DFT results

monoclinic HfO$_{2}$(-111) hydroxylated to 2.3 bridged and 2.3 terminal OH groups/nm², O atom (bonded to Mo) of intact adsorbed MoOCl4, coverage 0.76 per nm²
functional: r²SCAN+rVV10
remark: partly dissociated, with a bond stretched by over 18%; a bond of the surface opens
bond length d(O-Mo): 1.67 Å
z coordinate relative to the highest non-hydrogen atom of the slab without adsorbate: 1.1 Å

dried amorphous SiO2, with strained, exposed Si and 1.4 free OH per nm², O atom (bonded to Mo) of intact adsorbed MoOCl4, coverage 0.69 per nm²
functional: r²SCAN+rVV10
remark: one small patch, and a learned potential made the glass; the surface is metastable, as it has a lower form; at best metastable, as a reacted form is lower
bond length d(O-Mo): 1.66 Å
z coordinate relative to the highest non-hydrogen atom of the slab without adsorbate: 3.2 Å

clean Co(0001) surface, O atom (in MoO2; bonded to Mo, and to 3 Co of the surface) of the adsorbed product of the step MoO2Cl* → MoO2* + Cl* (earlier: MoO2Cl2 dissociates at its bond to Cl), coverage 1.19 per nm²
functional: r²SCAN+rVV10
remark: the product may have lower forms
bond length d(O-Mo): 1.92 Å
distance from O to the nearest surface Co atom: 1.99 Å
d$_{max}$(O–Co_surf): 2.08 Å
z coordinate relative to the highest non-hydrogen atom of the slab without adsorbate: 1.4 Å

bare W(110), O atom (in Cl3MoO; bonded to Mo, and to W of the surface) of the adsorbed product of the step MoOCl4 → MoOCl3* + Cl*, coverage 0.88 per nm²
functional: r²SCAN+rVV10
remark: not fully relaxed in its magnetic state; the product may have lower forms
bond length d(O-Mo): 1.98 Å
O–W bond length to the surface: 1.86 Å
z coordinate relative to the highest non-hydrogen atom of the slab without adsorbate: 2.1 Å

bare non-crystalline InGaZnO$_{4}$, O atom (bonded to Mo) of intact adsorbed MoO2Cl2, coverage 0.86 per nm²
functional: r²SCAN+rVV10
remark: one small patch, and a learned potential made the glass; partly dissociated, with a bond stretched by over 18%; at best metastable, as a reacted form is lower
bond length d(O-Mo): 1.67 Å
z coordinate relative to the highest non-hydrogen atom of the slab without adsorbate: 2.1 Å

Si(100)-2×1 surface saturated with H–Si–Si–OH dimers, all oriented the same way within a row, O atom (in ClMoO2; bonded to Mo; one of 2 alike) of the adsorbed product of the step O-H* + MoO2Cl2 → O-MoO2Cl* + HCl, coverage 0.85 per nm²
functional: r²SCAN+rVV10
remark: the product may have lower forms
bond length d(O-Mo): 1.68 Å
z coordinate relative to the highest non-hydrogen atom of the slab without adsorbate: 1.6 Å

4H-SiC(0001) with a full monolayer of hydrogen atop the surface silicon atoms, O atom (in ClMoO2; bonded to Mo; one of 2 alike) of the adsorbed product of the step Si-H* + MoO2Cl2 → Si-MoO2Cl* + HCl, coverage 1.02 per nm²
functional: r²SCAN+rVV10
remark: the product may have lower forms
bond length d(O-Mo): 1.68 Å
z coordinate relative to the highest non-hydrogen atom of the slab without adsorbate: 3.1 Å

clean (110)-oriented NiAl surface, O atom (bonded to Mo, and to Al of the surface; one of 2 alike) of intact adsorbed MoO2Cl2, coverage 1.08 per nm²
functional: r²SCAN+rVV10
bond length d(O-Mo): 1.81 Å
O–Al bond length to the surface: 1.85 Å
z coordinate relative to the highest non-hydrogen atom of the slab without adsorbate: 1.9 Å

a-Al$_{2}$O$_{3}$ (7.2 OH/nm²), O atom (bonded to Mo) of intact adsorbed MoOCl4, coverage 0.90 per nm²
functional: r²SCAN+rVV10
remark: one small patch, and a learned potential made the glass; the surface is metastable, as it has a lower form
bond length d(O-Mo): 1.66 Å
z coordinate relative to the highest non-hydrogen atom of the slab without adsorbate: 2.6 Å

clean Cu(111) surface, O atom (bonded to Mo, and to 2 Cu of the surface) of intact adsorbed MoO2Cl2, coverage 1.14 per nm²
functional: r²SCAN+rVV10
remark: partly dissociated, with a bond stretched by over 18%; at best metastable, as a reacted form is lower
bond length d(O-Mo): 1.78 Å
distance from O to the nearest surface Cu atom: 2.09 Å
d$_{max}$(O–Cu_surf): 2.23 Å
z coordinate relative to the highest non-hydrogen atom of the slab without adsorbate: 1.8 Å

unpassivated germanium (100) in the p(2×2) tilted-dimer structure, O atom (bonded to Mo) of intact adsorbed MoO2Cl2, coverage 0.78 per nm²
functional: r²SCAN+rVV10
bond length d(O-Mo): 1.67 Å
z coordinate relative to the highest non-hydrogen atom of the slab without adsorbate: 2.5 Å

bare CoSi2(111), ending in a Si-Co-Si trilayer, O atom (bonded to Mo, and to Si and Co of the surface; one of 2 alike) of intact adsorbed MoO2Cl2, coverage 0.91 per nm²
functional: r²SCAN+rVV10
remark: partly dissociated, with a bond stretched by over 18%
bond length d(O-Mo): 2.04 Å
O–Si bond length to the surface: 1.67 Å
O–Co bond length to the surface: 1.98 Å
z coordinate relative to the highest non-hydrogen atom of the slab without adsorbate: 1.2 Å

clean (110) face of TiO$_{2}$ in the rutile structure, O atom (in ClMoO2; bonded to Mo, and to Ti of the surface) of the adsorbed product of the step MoO2Cl2 → MoO2Cl* + Cl*, coverage 0.87 per nm²
functional: r²SCAN+rVV10
remark: the product may have lower forms
bond length d(O-Mo): 1.82 Å
O–Ti bond length to the surface: 1.95 Å
z coordinate relative to the highest non-hydrogen atom of the slab without adsorbate: 0.7 Å

pristine C54 TiSi$_{2}$(001), O atom (bonded to Mo, and to Si and Ti of the surface) of intact adsorbed MoO2Cl2, coverage 0.64 per nm²
functional: r²SCAN+rVV10
remark: the thin slab distorts; the surface is metastable, as it has a lower form; partly dissociated, with a bond stretched by over 18%; at best metastable, as a reacted form is lower
bond length d(O-Mo): 2.13 Å
O–Si bond length to the surface: 1.75 Å
O–Ti bond length to the surface: 2.21 Å
z coordinate relative to the highest non-hydrogen atom of the slab without adsorbate: 1.4 Å

clean Pt(111) surface, O atom (in MoO2; bonded to Mo; one of 2 alike) of the adsorbed product of the step MoO2Cl* → MoO2* + Cl* (earlier: MoO2Cl2 dissociates at its bond to Cl), coverage 0.94 per nm²
functional: r²SCAN+rVV10
remark: the program warned about the relaxation's electronic state; the product may have lower forms
bond length d(O-Mo): 1.69 Å
z coordinate relative to the highest non-hydrogen atom of the slab without adsorbate: 3.2 Å

Si$_{0.5}$Ge$_{0.5}$(100)-(2×1) slab whose dimer atoms each carry one H, O atom (in Cl2HMoO; bonded to Mo) of reacted MoO2Cl2 (split into Cl2HMoO (with H from the slab, on Ge) and O (on Si)), coverage 0.82 per nm²
functional: r²SCAN+rVV10
remark: one random arrangement of the alloy; other products may be lower
bond length d(O-Mo): 1.66 Å
z coordinate relative to the highest non-hydrogen atom of the slab without adsorbate: 3.2 Å